Compound	Space group	System	Method	Remark	Result	measured
ZrVW	Imma	-	r2SCAN	-	a 5.281 angstrom; b-axis lattice constant 5.326 angstrom; c 7.459 angstrom; calculated density 10.32 g/cm^3; ⟨dNN⟩ 2.793 angstrom	-
CO2	Pbcn	-	TASK	-	calculated Eg 9.60 eV	-
InGa3Al3As7	R3m	-	r2SCAN	-	calculated min. direct gap 0.850 eV	-
Ta2Pt2S6TeSe	Cm	-	PET-OMAD-S (machine-learned potential)	-	volume per atom 19.9 Å³ per atom	-
Hf2Ag2ZnF14	C2/m	-	HSE06	-	calculated Eg 0.93 eV	-
TaNiAgAl	F-43m	-	r2SCAN	-	calculated density 10.51 g/cm^3; ⟨dNN⟩ 2.678 angstrom; a 6.185 angstrom; mean distance d_avg of the 8 nearest atoms from the Ta site 2.678 angstrom	-
CaC2	I4/mmm	under biaxial strain of -2.4% in the (110) plane	PBEsol	-	lowest optical phonon frequency at Γ (imaginary shown as negative) 205.2 cm⁻¹; average high-frequency dielectric constant 4.355; long-wavelength index of refraction (isotropic average) 2.087	unstrained CaC2 (tetragonal, I4/mmm): refractive index = 1.75 (at 589 nm, 298 K)
C10H8N2O2Te	P-1	-	rVV10	doubtful	directional harmonic mean hole mass ⟨1/mh*⟩⁻¹ 1.899 m₀	-
ZrTiCrC	P-6m2	-	SevenNet-l3i5 (machine-learned potential)	doubtful: it relaxed to a cell whose proportions differ from the given one's by over 8%	bulk elastic modulus 155 GPa	-
BaAgCrTe3	P2_1/m	FM state	r2SCAN	-	formation energy from the elements -0.90 eV atom⁻¹	-
NaFeF3	Cmcm	-	LDA	-	net magnetization 0.80 μ_B/atom	-
Sc2AsSb	P6_3/mmc	-	RPA@r²SCAN	-	formation energy from the elements -1.27 eV atom⁻¹	-
Fe3Ir8	C2/m	under +3.38% shear between [001] and [010]	LDA	-	density of states within about 0.4 eV of the Fermi energy 1.184 states/eV per atom; spin polarisation in the vicinity of the Fermi level 0.01 %; maximum atom-resolved spin moment 1.677 Bohr magnetons	-
Hf2Ni4ZnGa	P-3m1	-	PBEsol	-	volume per atom 13.9 Å³ per atom	-
FeRh7	I4/mmm	-	PET-OMat-S (machine-learned potential)	-	C44 189.7 GPa; νH 0.200; longitudinal sound speed in the polycrystalline material 5.798 km s⁻¹; speed of sound (shear waves, polycrystal) 3.550 km s⁻¹; Debye characteristic temperature from elastic data 488.4 K	-
AgC4N3	Ima2	under biaxial strain of -0.8% in the (010) plane	PBEsol+D3(BJ)	-	calculated Eg 3.29 eV	-